Cu8AgAu [P2/m]; vdW-DF3-opt1; electronic DOS in a window of about ±0.2 eV centered on the Fermi energy 0.285 states/eV per atom
L12 Pt<sub>3</sub>Sn [Pm-3m], -1% axial strain in the [111] direction; revTPSS; electronic DOS in a window of about ±0.2 eV centered on the Fermi energy 0.305 states/eV per atom; average electron speed at the Fermi level 3.125 10⁵ m/s; E<sub>strain</sub> 1.148 meV atom⁻¹; axial stress under uniaxial loading (tensile positive) -2.363 GPa